crystal  space group  method  result
LiTa3Rh4Sb4  I-42m  DFT (r2SCAN)  hole eff. mass (ab plane) 0.50 m_0; c-axis hole mass mh,c 21 m_0
AgPuSe₂  P4̄2₁m  r2SCAN+rVV10  hole eff. mass (ab plane) 1.2 m_0; c-axis hole mass mh,c 1.5 m_0
CsI₆MgTi  C2  r2SCAN+U+rVV10  mh* (2° from a*) 2.4 m_0; effective mass of holes at 2° to the c-axis 16 m_0; hole effective mass along b 40 m_0
F₆K₂ScTl  R3̄  DFT (r2SCAN)  hole eff. mass (ab plane) 2.3 m_0; c-axis hole mass mh,c 2.6 m_0